Calculated properties

Task: estimate the HSE12s result for the (010) surface of MgVO3 [Cmcm, No. 63] (10.1 Å film).
Answer: net spin moment 0.20 μB/atom

Q: What does r2SCAN meta-GGA give for a slab model of the (110) surface of CoV (about 10 Å thick)?
A: The net spin moment is 0.74 μB/atom.

Q: What does rVV10 give for a sheet of NbMoS3Se [Cm] (1 layer)?
A: The net spin moment is 0.00 μB/atom.

Q: What does r2SCAN meta-GGA give for CoNiAl6 [R3m, No. 160]?
A: The net spin moment is 0.25 μB/atom.

Task: estimate the DFT-LDA result for a slab model of the (100) surface of Hf4Se (about 8 Å thick, with Ti for the outermost Hf).
Answer: net spin moment 0.15 μB/atom

Q: What does r2SCAN meta-GGA give for U2O2Cl5 [Cmmm]?
A: The net spin moment is 0.33 μB/atom.

Task: estimate the v2-sregTM result for FePt2Au [P4/mmm, No. 123].
Answer: net spin moment 0.91 μB/atom

Q: What does GGA-PBEsol give for the (001) surface of B20 manganese monosilicide [P213, No. 198] (8.9 Å film)?
A: The net spin moment is 0.76 μB/atom.

Task: estimate the MN15-L result for MoVPt2Se8 [P2] (remark: doubtful).
Answer: net spin moment 0.07 μB/atom

Q: What does PBEsol+SOC give for TmMn2Ge2 [I4/mmm, No. 139]?
A: The net spin moment is 1.04 μB/atom.

Task: estimate the r2SCAN meta-GGA result for the (0001) surface of NiGeO3 [R-3] (18.2 Å film).
Answer: net spin moment 0.40 μB/atom

Q: What does HSE06 hybrid DFT give for the (100) surface of Co3Pt3Ni2 [Immm, No. 71] (5.4 Å film)?
A: The net spin moment is 1.18 μB/atom.

Q: What does HSE06 hybrid DFT give for a 2D slab of MnAlTe4 [P2/m, No. 10] (1 layer)?
A: The net spin moment is 0.47 μB/atom.

Q: What does PBEsol+SOC give for CrNi5 [P4/mmm, No. 123]?
A: The net spin moment is 0.33 μB/atom.

Q: What does HSE06 hybrid DFT give for the (10-10) surface of Fe2Rh3Cu [P-3m1, No. 164] (3.6 Å film)?
A: The net spin moment is 1.73 μB/atom.

Task: estimate the GGA-PBEsol result for praseodymium oxysulfide [P-3m1, No. 164].
Answer: net spin moment 0.80 μB/atom

Task: estimate the GGA-PBEsol result for the (110) surface of CoPt4Ni [P4/mmm, No. 123] (3.8 Å film).
Answer: net spin moment 0.68 μB/atom

Task: estimate the GGA-PBEsol result for the (110) surface of TaMnRuGa [F-43m] (8.5 Å film).
Answer: net spin moment 0.42 μB/atom

Q: What does GGA-PBEsol give for BaCuCrS3 [P21/m, No. 11]?
A: The net spin moment is 0.50 μB/atom.

Q: What does HSE06 hybrid DFT give for GdInS2 [R-3m, No. 166]?
A: The net spin moment is 1.75 μB/atom.

Q: What does HISS give for the (001) surface of CoNi2 [Immm, No. 71] (3.7 Å film) (remark: doubtful: the cells may be in different spin or electronic states, so their differences needn't come from the stated change)?
A: The net spin moment is 1.29 μB/atom.

Task: estimate the PBEsol+SOC result for the (001) surface of Pt5NiCu6 [Immm, No. 71] (5.7 Å film).
Answer: net spin moment 0.07 μB/atom

Task: estimate the optB86b-vdW+U result for the (11-20) surface of FrCrSe2 [R-3m, No. 166] (7.7 Å film).
Answer: net spin moment 0.75 μB/atom

Task: estimate the HSE06 hybrid DFT result for the (100) surface of WRhNi6 [I4/mmm, No. 139] (7.3 Å film).
Answer: net spin moment 0.57 μB/atom

Task: estimate the GGA-PBEsol result for the (110) surface of Rh3NiGa2 [P4/mmm, No. 123] (4.2 Å film).
Answer: net spin moment 0.18 μB/atom

Q: What does HSE06 hybrid DFT give for a slab model of the (001) surface of Pt2NiCu3 (about 11 Å thick (on the ordered crystal's own axes), with Fe for the outermost Cu)?
A: The net spin moment is 0.85 μB/atom.

Task: estimate the r2SCAN meta-GGA result for the (110) surface of ScIrCoSn [F-43m] (8.9 Å film).
Answer: net spin moment 0.29 μB/atom

Task: estimate the HSE06 hybrid DFT result for the (010) surface of LaYCo2 [Amm2] (4.0 Å film).
Answer: net spin moment 0.50 μB/atom

Task: estimate the HSE03 result for the (10-10) surface of Fe7Co2 [P-3m1, No. 164] (6.9 Å film).
Answer: net spin moment 2.70 μB/atom

Task: estimate the GGA-PBEsol result for Pd4Co3NiGe4 [I-42m].
Answer: net spin moment 0.06 μB/atom

Q: What does MVS give for the (100) surface of VFePt2 [Pmmn, No. 59] (4.3 Å film) (remark: doubtful)?
A: The net spin moment is 0.33 μB/atom.

Q: What does HSE06 hybrid DFT give for the (11-20) surface of BaCo2F6 [P-31m, No. 162] (8.0 Å film)?
A: The net spin moment is 0.67 μB/atom.